First-principles data

At the RPBE//r²SCAN+rVV10 level, the reaction HfBr3* + Cl* + HBr(g) → HfBr4* + HCl(g) at a top Hf atom (originally bonded to 4 O and 3 Cl) on chlorinated monoclinic HfO2(-111) surface at a Cl coverage of 9.2 nm⁻² (periodic surface cell, 1.31 nm² in area) (remark: not checked against measurements; includes the strain of a crowded layer; may include a rearrangement of the surface) shows a reaction energy of the ligand's uptake of -0.19 eV.

At the HSE06-D3(BJ)//r²SCAN+rVV10 level, the reaction Zr* + F* + HCl(g) → ZrCl* + HF(g) at a top Zr atom (originally bonded to 6 F) on β-ZrF4 (100) facet (periodic surface cell, 1.54 nm² in area) (remark: not checked against measurements) shows a reaction energy of the ligand's uptake of 0.18 eV.

At the rev-vdW-DF2//r²SCAN+rVV10 level, the reaction Al(py)* + pyridine(g) → Al(py)2* (py = pyridine) at a top Al atom (originally bonded to 5 F) on α-AlF3(01-12) at its fivefold site (1.92 nm² cell) (remark: not checked against measurements; a state may be metastable) shows a reaction energy of the ligand's uptake of 0.68 eV.

At the ωB97M-V//r²SCAN+rVV10 level, the reaction AlBr* + F* + SiBr4(g) → AlBr2* + SiFBr3(g) at a top Al atom (originally bonded to 3 F and 3 O) on fluorinated α-Al2O3(0001) with 10.2 F/nm² (reconstructed surface, 1.37 nm² cell) (remark: not checked against measurements; the starting site has a lower form; the surface has many rebuilt forms, and lower ones may exist) shows a reaction energy of the ligand's uptake of -0.24 eV.

At the rev-vdW-DF2//r²SCAN+rVV10 level, the reaction Hf(acac)* + F* + Hacac(g) → Hf(acac)2* + HF(g) at a top Hf atom (originally bonded to already come out onto the surface, 6.3 Å from its site, and has 6 F) on F-terminated m-HfO2(-111) (18.3 F nm⁻²) (reconstructed surface, 1.31 nm² cell) (remark: not checked against measurements; the surface has many rebuilt forms, and lower ones may exist; the surface is metastable, as it has a lower form) shows a reaction energy of the ligand's uptake of -0.59 eV.

At the RPBE//r²SCAN+rVV10 level, the reaction Zr(acac)* + F* + Sn(acac)2(g) → Zr(acac)2* + SnF(acac)(g) at a top Zr atom (originally bonded to 6 F) on β-ZrF4 (100) facet (periodic surface cell, 1.54 nm² in area) (remark: not checked against measurements; crowded by its periodic images) shows a reaction energy of the ligand's uptake of 0.66 eV.